Computed values

We ran r2SCAN+D4 on PtTh2N2 [P-3m1] and found that its cell volume per atom is 19.5 Å³ per atom.
When Ti2CBr2 [No. 166] is calculated with r2SCAN+rVV10, the cell volume per atom is 17.2 Å³ per atom.
When Ba32Y15AgO48F16 [No. 8] is calculated with hybrid DFT (HSE06), the theoretical band-gap energy is 2.04 eV.
We ran r2SCAN+U on Y18MnMo5O36 [No. 147] (remark: the magnetic order is undecided) and found that its maximum local magnetic moment is 4.31 μ_B, its saturation magnetization is 0.10 T and its E(lowest non-FM order) − E(FM) is -1 meV per magnetic atom.
When GaGeH3CO3 [No. 148] is calculated with an optimally tuned hybrid (PBE-based, with a spin-orbit correction), the theoretical Eg^dir − Eg (optimally tuned hybrid) is 0.10 eV.
We ran r2SCAN+rVV10 on La6PtI10 [No. 2] and found that its formation energy is -1.60 eV/atom.
When In2Al4AsP5 [Cm] is calculated with r2SCAN+rVV10, the mass per unit volume is 3.52 g/cm^3, the E_hull (compound itself excluded from the hull) is 17 meV per atom and the crystal binding energy relative to isolated atoms is 4.01 eV/atom.
We ran hybrid DFT (HSE06) on MgSO4 [No. 88] and found that its theoretical band-gap energy is 7.15 eV.